| Compound | System | Method | Remark | Result |
|---|---|---|---|---|
| amorphous Al2O3 with 7.2 OH per nm² | C atom (bonded to 3 H and C) of intact adsorbed BuOH, coverage 0.90 per nm² | r2SCAN on r2SCAN+rVV10 geometries | one small patch, and a learned potential made the glass; the surface is metastable, as it has a lower form | Bader atomic charge q(C) in the electronic ground state -0.01 e; Bader charge of C with the core hole (hole charge included) -1.11 e; increase in the adsorbate's Bader electron population with the core hole (an overestimate of the charge transfer) 0.06 |
| bare monoclinic HfO2(-111) | C atom (bonded to O and 2 C) of intact adsorbed hexafluoroacetylacetone (enol), coverage 0.76 per nm² | r2SCAN on r2SCAN+rVV10 geometries | at best metastable, as a reacted form is lower | Bader atomic charge q(C) in the electronic ground state 0.76 e; Bader charge of C with the core hole (hole charge included) -0.40 e; increase in the adsorbate's Bader electron population with the core hole (an overestimate of the charge transfer) 0.21 |
| SiO₂(101) (α-cristobalite, OSiMe3: 2.4 nm⁻², OH: 2.4 nm⁻²) | C atom (in a molecule with no bond to the surface; bonded to H and 2 C; one of 3 alike) of intact adsorbed pyridine, coverage = 0.61/nm2 | r2SCAN on r2SCAN+rVV10 geometries | one of several forms of this termination | Bader atomic charge q(C) in the electronic ground state 0.17 e; Bader charge of C with the core hole (hole charge included) -1.24 e; increase in the adsorbate's Bader electron population with the core hole (an overestimate of the charge transfer) 0.08; highest minus lowest initial-state C 1s core-level shift (CLS) among like atoms 0.38 eV |
| clean Ru(0001) surface | C atom (bonded to 2 H and 2 C; one of 2 alike) of intact adsorbed tricarbonyl(1,3-cyclohexadiene)ruthenium, coverage = 0.99/nm2 | r2SCAN on r2SCAN+rVV10 geometries | at best metastable, as a reacted form is lower | Bader atomic charge q(C) in the electronic ground state 0.06 e |
| amorphous Si3N4 with 4.3 NH2 and 4.3 NH per nm² | C atom (bonded to H, 2 C and Zr; one of 5 alike) of intact adsorbed ZrCp(NMe2)3, coverage 0.86 per nm² | r2SCAN on r2SCAN+rVV10 geometries | one small patch, and a learned potential made the glass; the surface is metastable, as it has a lower form; partly dissociated, with a bond stretched by over 18%; a bond of the surface opens | Bader atomic charge q(C) in the electronic ground state -0.20 e; Bader charge of C with the core hole (hole charge included) -1.26 e; increase in the adsorbate's Bader electron population with the core hole (an overestimate of the charge transfer) 0.11; highest minus lowest initial-state C 1s core-level shift (CLS) among like atoms 0.22 eV |
| Ir(111)-(2×2)-O (θ = 1/4, fcc sites) | C atom (bonded to 3 H and Si; one of 3 alike) of intact adsorbed SiMe3Cl, coverage = 0.98/nm2 | r2SCAN on r2SCAN+rVV10 geometries | at best metastable, as a reacted form is lower; the hole is probably overscreened in this small cell | Bader charge of C with the core hole (hole charge included) -1.42 e; increase in the adsorbate's Bader electron population with the core hole (an overestimate of the charge transfer) 0.25 |
| H-terminated Si(100)-(2×1) (one H per dimer atom) | C atom (in CO; bonded to O, and to 2 Si of the surface) of reacted CO (inserted into a surface Si-Si bond), coverage = 0.85/nm2 | r2SCAN on r2SCAN+rVV10 geometries | other products may be lower | Bader atomic charge q(C) in the electronic ground state -0.15 e |
| clean Mo(110) surface | C atom (in C5H15N2Si; bonded to 3 H and N; C-N 1.45 Å; one of 2 alike) of reacted SiMe2(NMe2)2 (split into C5H15N2Si (on Mo) and CH3 (on Mo)), coverage = 0.89/nm2 | r2SCAN on r2SCAN+rVV10 geometries | other products may be lower | Bader atomic charge q(C) in the electronic ground state 0.34 e; Bader charge of C with the core hole (hole charge included) -0.76 e; increase in the adsorbate's Bader electron population with the core hole (an overestimate of the charge transfer) 0.51; highest minus lowest initial-state C 1s core-level shift (CLS) among like atoms 0.30 eV |